Simulation summary

optB88-vdW predicts that ordered Sn0.4Si0.4Ge0.2 (space group R3m) (remark: doubtful: it includes the strain energy of another functional's geometry) has an E_mix (ref. Sn2Si3 and Sn2Ge3, both R3m) of 12.78 meV per atom.